DFT results

## LiNiTiO4 in C2/c
r2SCAN+U results
shear modulus: 68 GPa
Young's modulus: 174 GPa